{"compound": "[Pd(C₃H₄N₂)₂(H₂O)₂]2+ (solvent: water)", "system": "square planar, singlet, ligand bound by 2 ring N, protonated at ring N ×2; ligand, in any protonation state: pyrazole", "method": "B3LYP-D4/C-PCM with no outer waters", "shortest bond length from Pd to the ligand's ring N [Å]": 1.983, "longest bond length from Pd to the ligand's ring N [Å]": 1.988, "Pd–OH2 bond length [angstrom]": 2.080}